DFT results

one-shot HSE06 on r2SCAN+rVV10 orbitals and geometries predicts that a polar o-phase (Pca21) HfO2 (010) film with 4 layers of metal ions and vacuum on both sides (polar axis c, with 2 H2O taken up on each face per 26 Å² cell) (remark: this method missed its lab check; sensitive to the arrangement of H; the k-mesh can miss a band edge) has a mean bulk-based ionization potential (IP) of the top and bottom surfaces of 8.01 eV.

one-shot HSE06 on r2SCAN+rVV10 orbitals and geometries gives a polar o-phase (Pca21) ZrO2 (110) film with 8 layers of metal ions and vacuum on both sides (polar axis c, with 1 HF taken up on each face per 37 Å² cell) (remark: not checked against measurements; sensitive to the arrangement of H; the k-mesh can miss a band edge) an E_vac − E_VBM averaged over both surfaces of 8.21 eV, an electron affinity averaged over both surfaces of 2.62 eV and a calculated energy band gap (counting any surface states) of 5.60 eV.

one-shot HSE06 on r2SCAN+rVV10 orbitals and geometries gives a free-standing (110) film of 8 cation layers cut from polar orthorhombic (Pca21) Hf0.5Zr0.5O2 (polar axis c, Hf and Zr in alternate planes, at +1.5% biaxial strain, bare) (remark: not checked against measurements; the k-mesh can miss a band edge) an E_vac − E_VBM averaged over both surfaces of 6.74 eV, an electron affinity averaged over both surfaces of 1.43 eV and a calculated energy band gap (counting any surface states) of 5.30 eV.